DFT results

compound & symmetry & case & functional & remark & ρλ along the c-axis [10⁻¹⁶ Ω m²] \\
\hline
Bi-I & - & at p = 3 GPa & GGA-PBE & doubtful & 121.6 \\
tetragonal CaCo₂Ge₂ & I4/mmm & - & GGA-PBEsol & - & 13.27 \\
1T-PdSe₂ & - & - & rev-vdW-DF2 & doubtful & 15.41 \\
L10 NiCu & P4/mmm & - & revPBE & - & 9.221 \\
trigonal Zr₂HfC₃ & P3̄m1 & in the Zr₂TiC₃ lattice & GGA-PBE & - & 28.59 \\
hcp Cd & P63/mmc & - & GGA-PBE & - & 10.27 \\
hcp Ru & P6₃/mmc & - & GGA-PBE & - & 3.791 \\
Hf2NbN3 & P-3m1 & - & GGA-PBE & - & 9.833 \\